Computed values

Crystal; Symmetry; System; Theory; Result
Zr₅NbC₅; C2/m, #12; single chlorine impurity atom; r²SCAN; "heat of solution of Cl on C's site -1.37 eV; heat of solution of Cl on C's site at saturation 1.64 eV; change of volume by one atom of Cl on C's site 12.1 Å³"
Ag₂MgSiSe₄; I-42m, #121; -; HSE; energy of the cheapest swap of two unlike atoms 0.19 eV